DFT results

## tetragonal InBP2 in P-4m2
PBE results
remark: doubtful: the cell and its end members may not have kept one structure
alloy formation enthalpy from the F-43m parent compounds InP and BP: 388.7 meV/atom